ordered VS1.5Se0.5 (P3m1, no. 156), on the lattice of Hf2S3Se by vdW-DF-C09 -> calculated band-gap energy 0.00 eV
cubic diamond (C), -1% biaxial strain in the (111) plane by GW (G₀W₀@PBE) -> calculated band-gap energy 5.58 eV [experimental value: unstrained C (diamond, Fd-3m): band gap 5.45 eV]
cubic KNbO3, -2% biaxial strain in the (001) plane by LAK -> calculated band-gap energy 2.08 eV
Co1 Sc6 Te2 (P-62m, no. 189), -1.5% uniaxial strain along [0001], other dimensions held by DFT-PBEsol -> calculated band-gap energy 0.00 eV